First-principles data

At the PBE+D3(BJ) level, Mg2AsI (R3m) shows a shear modulus (VRH average) of 9.91 GPa, a modulus of elasticity (Hill average) of 26.44 GPa, an elastic constant C11 of 59.47 GPa, an elastic constant C12 of 33.47 GPa and an elastic constant C13 of 10.22 GPa.